{"compound": "ordered Si0.5Sn0.5", "space_group": "P3m1", "method": "DFT-r2SCAN", "Voigt–Reuss–Hill shear modulus [GPa]": 42.01, "isotropic Young's modulus in the Voigt–Reuss–Hill (VRH) scheme [GPa]": 103.2, "second-order elastic constant C11 [GPa]": 126.2, "second-order elastic constant C12 [GPa]": 35.97, "second-order elastic constant C13 [GPa]": 27.55}